{"formula": "B2NP", "sg": "R3m", "xc": "HSE06 hybrid DFT", "calculated widest band gap in the vicinity of the Fermi level [eV]": 1.180, "calculated energy of the lowest unoccupied state relative to the highest occupied state [eV]": 1.180}
{"formula": "NiCuAl2", "sg": "P4/mmm", "case": "(110) surface, 6.1 Å film", "xc": "DFT (PBEsol)", "mean nearest-neighbour distance [Å]": 2.465, "height difference between the highest and lowest nuclei in the film [Å]": 4.233, "shortest interatomic distance [Å]": 2.383}
{"formula": "In4TeSeS2", "case": "neutral Te-on-S antisite (site 1 of 2) in a sheet, 32-atom cell", "xc": "PBE+D3(BJ)", "calculated widest band gap in the vicinity of the Fermi level [eV]": 1.490, "calculated energy of the lowest unoccupied state relative to the highest occupied state [eV]": 1.490}
{"formula": "(11-20) Nb2SC MAX phase surface", "sg": "P63/mmc", "case": "t_film = 4.9 Å", "xc": "r2SCAN meta-GGA", "WF [eV]": 3.8}
{"formula": "(11-20) NiCo surface", "sg": "P-6m2", "case": "t_film = 8.6 Å", "xc": "DFT (PBEsol)", "WF [eV]": 4.6}
{"formula": "Ru2YP2", "sg": "I4/mmm", "xc": "DFT (PBE)", "remark": "doubtful: it includes the strain energy of another functional's geometry", "formation enthalpy [eV per atom]": -1.0}
{"formula": "rock-salt zirconium nitride", "sg": "Fm-3m", "case": "substitutional C on the N site (C_N), C doping level: 12.5%", "xc": "r2SCAN meta-GGA", "electronic density of states near the Fermi level (within about 0.4 eV) [states/eV per atom]": 0.304}
{"formula": "NbTaAl2O8", "sg": "Cm", "case": "substitutional Cd on the Al site (Cd_Al) (site 1 of 2), 1 of 6 replaced", "xc": "r2SCAN+D3(BJ)-ATM", "net μ_spin per cell [μB]": 1, "max. atomic spin moment ms [μB]": 0.334}
{"formula": "(010) SnBaS2 surface", "sg": "P21/c", "case": "t_film = 12.1 Å", "xc": "r2SCAN meta-GGA", "electron affinity [eV]": 1.7}
{"formula": "TaW2ZrS8", "sg": "Pmm2", "xc": "r2SCAN+rVV10", "remark": "doubtful: it includes the strain energy of another functional's geometry", "formation enthalpy [eV per atom]": -1.1}
{"formula": "titanium monosilicide (TiSi)", "sg": "Cmmm", "case": "(010) slab, t_film = 12.4 Å", "xc": "DFT (PBE)", "calculated bandgap [eV]": 0.0, "experiment": "bulk TiSi (Pnma): band gap = 0 eV (metallic, no gap)"}
{"formula": "Bi2Te2S", "sg": "R-3m", "case": "free-standing 2D crystal, 3-layer slab", "xc": "PBE+D3(BJ)", "ionization energy [eV]": 5.0}
{"formula": "(11-20) CuCo surface", "sg": "P-6m2", "case": "t_film = 4.9 Å", "xc": "DFT (PBEsol)", "WF [eV]": 4.6}
{"formula": "Ga2PAs", "sg": "C2", "case": "substitutional C on the P site (C_P) (site 3 of 3), 1 of 9 replaced", "xc": "DFT-LDA", "remark": "doubtful: it includes the strain energy of another functional's geometry", "substitution energy E_sub [eV]": 2.7}
{"formula": "In4Au", "sg": "Ccce", "xc": "MACE-MPA-0 (machine-learned potential)", "atomic volume [Å³ per atom]": 26}
{"formula": "(0001) AgLi3 surface", "sg": "P63/mmc", "case": "t_film = 4.6 Å", "xc": "WC", "electronic density of states near the Fermi level (within about 0.2 eV) [states/eV per atom]": 0.482}